r²SCAN gives H<sub>i</sub>-B<sub>Al</sub> in wurtzite aluminum nitride (spin magnetic moments of 1 and 0 μB in charge states 0 and -1, respectively, metastable in charge state -1) (remark: one charge is never the lowest (negative U); from an extrapolated curve; such barriers missed their lab check, and real ones can be far lower) a classical hole-capture energy barrier from the crossing of the configuration-coordinate curves, initial charge -1 of 2.23 eV. GGA-PBEsol predicts that hydrogen diffusion along the Σ11 (113)[1-10] symmetric tilt grain boundary in face-centered cubic silver (remark: the same calculation in r2SCAN missed its lab check) has a sum of migration energy along [1-10] and any defect formation energy of 0.20 eV, a sum of migration energy along [33-2] and any defect formation energy of 0.25 eV, a minimum activation energy over directions, referenced to bulk diffusion of -0.05 eV and an activation enthalpy of s·δ·D<sub>gb</sub> relative to volume diffusion, lowest-energy direction of -0.14 eV. r2SCAN+rVV10 gives the reaction Si-O + H2 → Si-H + H-O of one molecule with one Si-O bond in BSG (Si<sub>30</sub>B<sub>8</sub>O<sub>72</sub>, B:Si = 4:15) (at the bond with the most stable TS found) (remark: barely checked against measurements; the glass is a bond-switching model; probably about 0.2 eV too low, to judge by coupled cluster on molecules) a ΔE‡ relative to the molecule's lowest minimum beside the bond of 2.04 eV. r²SCAN gives Li on Ga's site next to interstitial H in β-Ga2O3 (C2/m) (charge 0, at a 4-fold site of Ga, C1 symmetry, local vibrational mode: the 2nd highest of 2, a bend or wag of H across its bond to O) (remark: a nearby empty level may soften the modes too much; may lie within the host's longitudinal optical band) a harmonic wavenumber of 849 1/cm and a harmonic frequency with ⁶Li replacing ⁷Li at the defect's Li site of 854 1/cm. ωB97X-D3(BJ) gives gaseous SiH3OC(CH3)(O) a permanent electric dipole moment (μ) of 1.85 D. r²SCAN gives cleavage through a sheet of Y on Ru sites in the (0001) plane of Ru (P63/mmc) (3.95 Y per nm² or 1 per 4 primitive cells of the plane, neutral cell, cut between atomic planes 2.13 Å apart) a traction at a rigid opening displacement of 0.25 Å of 24.9 GPa, a traction at a rigid opening displacement of 0.45 Å of 31.4 GPa, a traction at a rigid opening displacement of 0.59 Å of 32.3 GPa, a traction at a rigid opening displacement of 0.65 Å of 32.1 GPa, a traction at a rigid opening displacement of 0.9 Å of 29.2 GPa and a traction at a rigid opening displacement of 1.4 Å of 19.3 GPa. DFT-LDA gives Li+Ti co-substituted rocksalt GaN (cation-site fractions: 12.5% Li, 25% Ti) (fully relaxed, single Ga<sub>30</sub>Ti<sub>12</sub>Li<sub>6</sub>N<sub>48</sub> SQS) (remark: not checked against measurements) a lattice constant a of 4.192 Å. r2SCAN+rVV10 predicts that the reaction Si-CH3 + HBr → Si-Br + CH4 of one molecule with one Si-CH3 bond in hydrogenated amorphous silicon carbide (SiC:H) with 42% H (modelled as Si40C44H60) (at one 1.89 Å bond picked as typical, with the attacked Si bonded to 4 C, and the leaving C to 3 H and 1 Si at angles of 111°, 111° and 112° to the bond, at the transition state) (remark: the glass is a bond-switching model) has an attacked-Si Bader charge of 2.68 e, a Bader charge of the leaving carbon of -0.68 e, a Bader charge of the molecule-derived Br of -0.59 e and a Bader effective charge of the H atom that undergoes transfer of 0.26 e. r²SCAN gives interstitial fluorine at the coincidence interface of MoSi<sub>2</sub>(110) (tetragonal) with Ru(0001) (interfacial solute density of one atom per 1.24 nm², 7:19 surface cells in coincidence at 4.2°, ruthenium layer strained by 1.6% and 1.3%) (remark: not checked against measurements; an idealized interface, with no sites tried inside the Ru) a segregation energy of the most favorable segregation site, with respect to an interstitial site in bulk MoSi<sub>2</sub> (negative for binding) of -2.24 eV. r2SCAN+rVV10 predicts that the band of the bend of OH bonded to Si (mixed with the Si-O stretch of OH bonded to Si; motion of the slab's own bonds; the higher in wavenumber of 2 such; 2 modes per cell) at the reacting site after the step O-SiMe3* + AlCl3 → O-AlCl2* + SiMe3Cl (earlier: SiMe3(NMe2) binds at O-H and loses NMe2 as HNMe2) on α-cristobalite SiO2(101) with 4.9 single silanols per nm² (1.6 nm² cell) (remark: such values missed their lab check in r2SCAN+rVV10; the product may have lower forms) has an intensity-weighted band centre (harmonic) of 981 1/cm. r2SCAN+rVV10 gives a surface Si atom (bonded to 3 C, and to C of the adsorbate; level with the adsorbate-free surface's top heavy atom) beside intact adsorbed pyridine on non-passivated (11-20) surface of 4H-SiC (coverage 0.93 × 10¹⁴ cm⁻²) a shortest Si-C bond distance of 1.82 Å, a distance from Si to its farthest bonded C neighbor of 1.90 Å and a substrate–adsorbate bond distance d(Si–C) of 1.92 Å. RPBE on r2SCAN geometries gives substitutional Cu on the Zr site at the coherent (111) twin boundary with the mirror plane on the cation layer in cubic zirconium nitride (ZrN) (Fm-3m) (remark: not checked against measurements; the reference site may not be converged; a lower structure may be missing) an E<sub>seg</sub> at the site nearest the fault plane, negative for binding of 0.524 eV and a ΔE<sub>seg</sub> (most favorable site near the fault, negative = segregation favored) of 0.053 eV. transition-state theory on PBEsol with r2SCAN+rVV10's prefactor gives a single Co adatom on Cu(111) with Sn in a quarter of its top layer (remark: not checked against measurements; the added element's arrangement is assumed) a jump rate per path along the easiest diffusion direction at 25 °C of 53000 s⁻¹, a jump rate per path along the easiest diffusion direction at 100 °C of 1.9e+06 s⁻¹, a jump rate per path along the easiest diffusion direction at 250 °C of 1.1e+08 s⁻¹ and a jump rate per path along the easiest diffusion direction at 400 °C of 1.1e+09 s⁻¹. harmonic transition-state theory on RPBE//rev-vdW-DF2 gives the reaction Al(dmap)* → Al* + dmap* on Al/Cu-terminated η2-CuAl(001) (axes b < c < a) (dmap: 1-dimethylamino-2-propoxide) (remark: DFT didn't follow the whole path) a log10 of the forward rate constant in s⁻¹ at 200 °C of 0.4, a log10 of the forward rate constant in s⁻¹ at 300 °C of 2.6, a log10 of the forward rate constant in s⁻¹ at 400 °C of 4.2 and a log10 of the reverse reaction rate per site in s⁻¹ at unit coverages and 300 °C of 6.4. r2SCAN on r2SCAN+rVV10 geometries predicts that a C atom (bonded to 2 H, C and P) of intact adsorbed BuPO3H2 on hydroxylated monoclinic ZrO2(-111), with 4.5 bridging OH per nm² (coverage 0.75 per nm²) (remark: at best metastable, as a reacted form is lower) has a ground-state Bader charge of C of -0.62 e, a Bader charge of C with the core hole (hole charge included) of -1.39 e and a Bader electrons gained by the adsorbate upon core-hole creation (overestimates the charge transfer) of 0.11. r²SCAN predicts that V<sub>La</sub>-Ge<sub>La</sub> in hexagonal lanthanum oxide (P-3m1) (charge -2, atom: Ge with 4 O at 1.76 to 1.80 Å, part of the defect) has a ground-state Bader charge of Ge of 2.36 e. HSE predicts that La substituting for Si near the interface between Si<sub>4</sub>O<sub>5</sub>N<sub>2</sub> and Si(001) (d = 1.5 Å from interface 2 into a-Si<sub>4</sub>O<sub>5</sub>N<sub>2</sub>, first shell 1 N / 3 O) (remark: one site in one model) has a total spin magnetization in charge state -1 of 0.00 μ_B, a minimum bond length at the La atom (La–O bond), charge state -1 of 2.173 Å and a Q(La) from IAO analysis, charge state -1 of 1.24 e. DD-PBE0 on HSE06 geometries gives F<sub>O</sub>-F<sub>O</sub> in ferroelectric orthorhombic hafnium oxide (charge +1, spin 1/2, on the O site with 3 Hf at a mean 2.10 Å and the O site with 3 Hf at a mean 2.10 Å, about C1 symmetry, nucleus: F with 3 Hf at 2.17 to 2.34 Å, part of the defect, 2.17 Å from the atom with the most spin) (remark: this charge is never the stable one; the electron may be partly the host's own) a ¹⁹F isotropic hfc constant of 12.3 MHz, a ¹⁹F dipolar hyperfine coupling T (A∥ = A<sub>iso</sub> + 2T) of 4.74 MHz and a spin density integrated over the atom's Voronoi cell of 0.008 electrons. r2SCAN+rVV10 gives Be+Zr co-substituted rocksalt GaN (cation-site fractions: 16.7% Be, 16.7% Zr) (fully relaxed, single Ga<sub>32</sub>Be<sub>8</sub>Zr<sub>8</sub>N<sub>48</sub> SQS) (remark: this method missed its lab check) a total energy difference with respect to the wurtzite phase of 553.0 meV per formula unit. DFT-LDA predicts that rocksalt SrO with 1 Sr replaced by Ba in a supercell of 16 formula units (stress-free, space group Im-3m, pseudocubic axes a ≤ b ≤ c, single domain at 0 K and fixed strain) (remark: not checked against measurements) has a differential permittivity along c averaged over fields from −1 to +1 MV/cm of 20.5, a polarization change ΔP along c under an applied field of 1 MV/cm of 1.73 μC cm⁻² and a c-axis energy storage density (ESD) at 1 MV/cm of 0.87 J/cm³. r2SCAN+rVV10 predicts that the etch step (*Ge)GeF3 + HCl(g) → *GeH + GeClF3(g) (HCl breaking the last Ge-Ge back bond; once the site has reacted with 2 F2) on fluorine-passivated Ge(100)-2×1 surface with one fluorine atom on each dimer atom (cell area 1.28 nm²) (remark: this method missed its lab check on barriers; may include the relief of strain in an etched pit; other bonds change too) has a ΔE‡_rev (adsorbed products → TS) of 0.48 eV. rev-vdW-DF2 predicts that HCN* → CH* + N* on the Sc/Si-terminated ScSi(010) surface (lattice constants c < a < b) (remark: this method missed its lab check) has a transition-state energy relative to the adsorbed reactant of 0.88 eV and a transition-state energy referenced to the vapor-phase reactant of -0.90 eV. ωB97M-V//ωB97X-D3(BJ) predicts that the gas-phase dissociation CoCp(NCMe)⁺ (rearranged) → Co(NCMe)⁺ + Cp (NCMe: acetonitrile) (remark: not checked against measurements) has an energy of dissociation at 0 K of 3.44 eV. r2SCAN+rVV10 gives the band of the Si-N stretch of NH2 bonded to Si (one mode per cell) at the reacting site after the step NH3(g) → NH2* + H* (at two bonded surface atoms (bare Si and bare Si)) on Si(110) slab with H atoms on the remaining surface sites (1.3 nm² surface cell) (remark: the product may have lower forms) a mean internuclear distance r of the bonds taking part in the stretch of 1.730 Å and a Cartesian interatomic force constant along the bond of 21.3 eV/Å². G0W0@ωB97X-D3(BJ)//ωB97X-D3(BJ) gives gaseous SnCl2(NHMe2) (name: dichloro(dimethylamine)tin) (remark: not checked against measurements) a BE of occupied level 8 (levels counted from the highest, degeneracies grouped) of 14.5 eV, a BE of occupied level 9 (levels counted from the highest, degeneracies grouped) of 15.0 eV, a BE of occupied level 10 (levels counted from the highest, degeneracies grouped) of 15.2 eV, a BE of occupied level 11 (levels counted from the highest, degeneracies grouped) of 16.5 eV, a BE of occupied level 12 (levels counted from the highest, degeneracies grouped) of 17.3 eV and a BE of occupied level 13 (levels counted from the highest, degeneracies grouped) of 18.2 eV. r²SCAN gives an O atom (bonded to 2 Ga and 2 Zn; 3.93 Å from the defect) at interstitial H (charge +1; as a hydroxyl; nearest metals Zn at 2.4 Å, Zn at 2.5 Å, Ga at 2.6 Å, Zn at 2.7 Å and Ga at 3.0 Å) in amorphous Ga-Zn oxide (Ga:Zn = 2:1) (remark: such values missed their lab check; a learned potential made the glass; includes a lasting rearrangement of the glass) an oxygen-17 quadrupolar coupling C_Q of -2.69 MHz and a η<sub>Q</sub> of 0.27. HSE06 on r2SCAN geometries predicts that a Zn atom (bonded to 4 O; 3.43 Å from the defect) at an O vacancy holding one H (charge +1; as H on metal; the missing O was bonded to 1 Ga and 3 Zn; nearest metals Ga at 1.8 Å, Zn at 2.0 Å, Zn at 2.3 Å, Zn at 3.1 Å and Ga at 3.4 Å) in amorphous Ga-Zn mixed oxide with a molar Ga-to-Zn ratio of 1:2 (remark: such values missed their lab check; a learned potential made the glass; includes a lasting rearrangement of the glass) has a nuclear quadrupole coupling constant C_Q of ⁶⁷Zn of 21.2 MHz. r2SCAN+rVV10//rev-vdW-DF2 predicts that the CH<sub>3</sub>NH<sub>2</sub>/Pt(111) adsorption system (remark: the same calculation in rev-vdW-DF2 missed its lab check) has an energy of adsorption (negative = exothermic) of -1.64 eV and a formation energy (gas-phase references: CH<sub>4</sub>, NH<sub>3</sub>, H<sub>2</sub>) of -0.49 eV. ωB97M-V//r2SCAN+rVV10 predicts that the reaction Zr(SCH3)2* + F* + CH3SH(g) → Zr(SCH3)3* + HF(g) at a top Zr atom (originally bonded to 6 F; already out on the surface, 6.4 Å from its lattice site) on surface-fluorinated monoclinic ZrO<sub>2</sub>(-111) (F coverage: 18.0 atoms/nm²) (restructured surface, 1.33 nm² supercell) (remark: not checked against measurements; a state may be metastable; includes a rearrangement of the surface; the surface has many rebuilt forms, and lower ones may exist; the surface is metastable, as it has a lower form) has a reaction energy for uptake of the ligand of 0.85 eV. HSE predicts that Cr<sub>i</sub> in rutile germanium dioxide (P4<sub>2</sub>/mnm) (at the global minimum of its migration energy profile) (remark: a rival form or path lies close; the supercell may bias an open shell's anisotropy; not checked against measurements) has a lowest eigenvalue of the elastic dipole tensor in charge state +3, with the Fermi level at the VBM (positive for lattice expansion) of 11.7 eV, a middle eigenvalue of the elastic dipole tensor, charge state +3, E<sub>F</sub> at the valence band maximum (positive for lattice expansion) of 24.0 eV and a P<sub>1</sub> in the +3 charge state for E<sub>F</sub> = E<sub>v</sub> (elastic dipole principal values ordered P<sub>1</sub> ≥ P<sub>2</sub> ≥ P<sub>3</sub>, positive for dilatation of the crystal) of 42.0 eV. r²SCAN gives an O atom (bonded to 3 In; 2.78 Å from the defect) at an O vacancy holding two H (charge +2; as one H on metal and a hydroxyl; the missing O was bonded to 2 In and 1 Ga; nearest metals Ga at 1.9 Å, In at 2.2 Å, In at 2.2 Å, In at 3.4 Å and In at 3.7 Å) in amorphous In-Ga mixed oxide with a molar In-to-Ga ratio of 2:1 (remark: not checked against measurements; a learned potential made the glass; without the cell's charged background, about 0.2 eV higher per unit of positive charge; with the core hole its sign may differ) an initial-state ΔBE(O 1s) vs. the O mean in the defect-free film of -0.02 eV and an O 1s BE shift (initial state only, same atom, defective minus pristine) of 0.22 eV. LC-ωPBE gives an O vacancy near the SiO<sub>2</sub>/Si<sub>0.5</sub>Ge<sub>0.5</sub>(001) interface, Si<sub>0.5</sub>Ge<sub>0.5</sub> coherently strained to Si (5.7 Å into the amorphous SiO2 from interface 1, total charge 0, reaction: Si-Si + a free H atom → Si• + H-Si, or a bridge of H) (remark: one path at one site in one model; not checked against measurements) a forward activation energy of 0.05 eV, a backward barrier of 2.33 eV and a reaction energy of -2.28 eV.